Computed values

[rev-vdW-DF2//r2SCAN+rVV10] methylated amorphous SiO2 with 2.8 Si-CH3/nm² and 1.4 OH/nm² (model of SiOCH), reaction OH* + AcOH → OAc* + H2O (AcOH = acetic acid), 1.45 nm² cell (remark: r2SCAN+rVV10 missed its lab check on barriers; a lower, reacted state exists; one patch of a glass that a learned potential made; the slab may have a lower form): energy barrier with respect to the adsorbed state = 0.84 eV
[r2SCAN+rVV10] H-terminated Si(001)-(2×1) stepped surface whose SB step edges are rebonded, reaction H* + H* → H2(g) (recombinative desorption) at two neighbouring rebonded atoms at a step's foot (Ge-H and Ge-H), 4.73 nm² cell (remark: this method missed its lab check on barriers): activation barrier = 1.66 eV, reverse barrier from the adsorbed products = 0.02 eV, effective energy barrier including the desorption step (largest climb from any state to any later state) = 1.69 eV
[rev-vdW-DF2//r2SCAN+rVV10] amorphous WO3 slab with a surface OH density of 4.1 per nm², modeling the native oxide on tungsten, reaction O-H* + Hf(NMe2)4 → O-Hf(NMe2)3* + HNMe2 (with further changes of bonds; Hf(NMe2)4 = tetrakis(dimethylamido)hafnium), 1.46 nm² cell (remark: r2SCAN+rVV10 missed its lab check on barriers; from a constrained structure, not a true saddle; one patch of a glass that a learned potential made): energy barrier with respect to the adsorbed state = 0.53 eV, apparent activation energy relative to the separated reactants = -1.10 eV
[rev-vdW-DF2//r2SCAN+rVV10] otherwise adsorbate-free GaAs(110) surface, reaction Ga(CH3)2* → GaCH3* + CH3* (decomposition of an adsorbed fragment; the group's CH3 moves to a surface Ga atom that is bonded to its site, and its Ga atom bonds to a surface As atom that is two bonds from its site) at two bonded surface atoms (Ga-CH3 and As-Ga(CH3)2), 1.35 nm² cell (remark: r2SCAN+rVV10 missed its lab check on barriers; a lower path may exist): activation barrier = 0.72 eV, energy barrier of the reverse step = 0.49 eV
[RPBE//r2SCAN+rVV10] bare Si(100), with buckled dimers (p(2×2)), etch step CH2F2(g) → CH2F (on 1 Si) + F (on 1 Si) (CH2F2 breaking its C-F bond), 1.18 nm² cell (remark: not checked against measurements): reaction barrier measured from the adsorbed initial state = 0.34 eV, ETS (relative to separated reactants) = 0.55 eV, Ea (reverse) = 3.01 eV, overall energy barrier (largest rise from any state to a later one) = 0.55 eV
[ωB97M-V//r2SCAN+rVV10] clean (110) surface of AlAs, reaction Mg(C5H5)2(g) → MgC5H5* + C5H5* (dissociative adsorption; MgC5H5 goes to the As atom and C5H5 to the Al atom) at two bonded surface atoms (bare Al and bare As), 1.36 nm² cell (remark: r2SCAN+rVV10 missed its lab check on barriers; the saddle covers only part of the step): activation energy with respect to the adsorbed reactant = 0.12 eV, TS energy vs. separated reactants = -1.06 eV
[r2SCAN+rVV10] Ru(0001) whose terrace holds 1.0 Cl atoms per nm², etch step *RuO2 + *Cl → RuO2Cl(g) (the Ru is an adatom, and takes Cl from the terrace), 1.01 nm² cell (remark: not checked against measurements; a structure isn't fully relaxed): energy barrier from the start of the reaction path = 1.09 eV, reverse barrier from the adsorbed products = 0.10 eV
[HSE06-D3(BJ)//r2SCAN+rVV10] ZnO(10-10) (wurtzite, P6_3mc, bare surface), ligand transfer O* + COCl2 → O-COCl* + Cl*, which hands Cl to a top Zn atom (originally bonded to 3 O), 1.34 nm² cell (remark: not checked against measurements): reaction barrier with respect to the adsorbed reactant = 0.09 eV, ETS relative to the separated reactants = -0.70 eV, Eb,rev = 2.45 eV, overall barrier (largest rise from any state to a later one) = 0.09 eV
[optB88-vdW//r2SCAN+rVV10] clean (110) surface of molybdenum, reaction Hhfac → hfac* + H* (by O-H scission; Hhfac = hexafluoroacetylacetone (enol)), 1.12 nm² cell (remark: r2SCAN+rVV10 missed its lab check on barriers; a lower path may exist): energy barrier with respect to the adsorbed state = 0.91 eV, apparent activation energy relative to the separated reactants = -2.29 eV
[r2SCAN+rVV10] amorphous Si3N4 surface terminated with 4.3 NH2 and 4.3 NH per nm², etch step (*N)3Si(NH2) + HF(g) → (*N)3SiF + NH3(g) (HF replacing NH2), at the Si that starts bonded to N at 1.73, N at 1.73, N at 1.79 and N at 1.79 Å, whose 1.73 Å bond breaks, 1.16 nm² cell (remark: this method missed its lab check on barriers; its edge-sharing tetrahedra may be unusually reactive; one patch of a glass that a learned potential made; one site of one small amorphous model; the surface is metastable, as it has a lower form): reaction barrier measured from the adsorbed initial state = 1.12 eV, ETS (relative to separated reactants) = 0.11 eV, reverse barrier from the adsorbed products = 1.69 eV
[r2SCAN+rVV10] adsorbate-free Cu2O(111), ligand transfer O* + SF4 → O-SF3* + F*, which hands F to a top Cu atom (originally bonded to 1 O), 1.24 nm² cell (remark: not checked against measurements; a barrierless path may exist; much of the barrier may be the way back from a partly reacted state): reaction barrier with respect to the adsorbed reactant = 0.64 eV, ETS relative to the separated reactants = -0.34 eV
[rev-vdW-DF2//r2SCAN+rVV10] GaN(10-10) passivated with a single NH2 on every outermost Ga and a single H on every outermost N, etch step *NH + HCl(g) → Cl (on 1 Ga) + *NH-H (HCl splitting its H-Cl bond), 0.99 nm² cell (remark: not checked against measurements; a barrierless path may exist; a higher saddle may lie on the way; the saddle covers only a later part of the step): activation energy Ea referenced to the path's starting point = 0.38 eV, ETS (relative to separated reactants) = 1.12 eV, overall energy barrier (largest rise from any state to a later one) = 1.12 eV
[ωB97M-V//r2SCAN+rVV10 with a CCSD(T) cluster correction] H/Ge(110), reaction GeH2(g) + H* → GeH3* (insertion in a surface bond) at a surface Ge atom, 1.36 nm² cell (remark: not checked against measurements): activation energy with respect to the adsorbed reactant = 0.10 eV, TS energy vs. separated reactants = -0.63 eV, energy barrier of the reverse step = 1.57 eV
[r2SCAN+rVV10] uncovered Pt(111) surface, reaction HfCl4 → HfCl3* + Cl* (dissociative adsorption), 1.07 nm² cell (remark: this method missed its lab check on barriers; its electronic state is in doubt): activation energy with respect to the adsorbed reactant = 0.32 eV, TS energy vs. separated reactants = -1.68 eV, energy barrier of the reverse step = 0.31 eV, overall energy barrier (largest rise from any state to a later one) = 0.32 eV
[HSE06-D3(BJ)//r2SCAN+rVV10] AlN(10-10), outermost Al atoms each bonded to one OH, outermost N atoms each bonded to one H, reaction O-H* + MoO2Cl2 → O-MoO2Cl* + HCl (first ligand exchange), 0.93 nm² cell (remark: r2SCAN+rVV10 missed its lab check on barriers): activation energy with respect to the adsorbed reactant = 1.01 eV, TS energy vs. separated reactants = -0.72 eV, reverse barrier from the adsorbed products = 0.19 eV, effective energy barrier including the desorption step (largest climb from any state to any later state) = 1.12 eV
[RPBE//r2SCAN+rVV10] 4H-SiC (000-1) surface with the remaining sites H-covered, reaction SiH4(g) → SiH3* + H* (dissociative adsorption) at two neighbouring top atoms (bare C and bare C), 0.98 nm² cell (remark: r2SCAN+rVV10 missed its lab check on barriers; a spin crossing wasn't calculated; its electronic state is in doubt): activation energy with respect to the adsorbed reactant = 0.32 eV, TS energy vs. separated reactants = 0.46 eV, energy barrier of the reverse step = 4.11 eV, overall energy barrier (largest rise from any state to a later one) = 0.46 eV